tetragonal rubidium europium bismuth antimonide Rb2Eu2BiSb [P4mm, tetragonal]
functional: r2SCAN+rVV10
effective density of states in the valence band at room temperature: 6.1e+21 per cm³
energy separation to the next valence band of the same spin: 0.00 eV
energy distance to the opposite-spin VBM: 0.99 eV

orthorhombic manganese uranium neptunium oxide Mn2UNpO8 [Cmmm, orthorhombic]
functional: r2SCAN+U
effective density of states in the valence band at room temperature: 2.2e+19 per cm³
energy separation to the next valence band of the same spin: 0.47 eV
energy distance to the opposite-spin VBM: 1.52 eV

monoclinic lithium chromium fluoride LiCr2F6 [Pc, monoclinic]
functional: r2SCAN+U
effective density of states in the valence band at room temperature: 2.3e+21 per cm³
energy separation to the next valence band of the same spin: 0.00 eV

trigonal gadolinium magnesium manganese hydride GdMg2MnH8 [P-3m1, trigonal]
functional: r²SCAN
effective density of states in the valence band at room temperature: 3.2e+20 per cm³
energy separation to the next valence band of the same spin: 0.01 eV
energy distance to the opposite-spin VBM: 0.10 eV